{"compound": "cadmium sulphide", "space_group": "F-43m", "system": "in tension along [110], other stresses relaxed", "method": "DFT-r2SCAN", "small-strain Young's modulus [GPa]": 49}